First-principles data

At the HSE06 ΔSCF on r2SCAN+rVV10 geometries level, an N atom (bonded to H and 2 C, and to Si of the surface) of intact adsorbed HNMe2 on adsorbate-free β-Si3N4(10-10) (coverage 0.76 per nm²) (remark: its lab check passed, but had no case like this; a bond of the surface opens) shows an EB(N 1s) (adsorbate-free surface E_vac = 0, calibrated to one experimental line) of 408.09 eV and a XPS chemical shift of N 1s from the substrate component of 4.50 eV.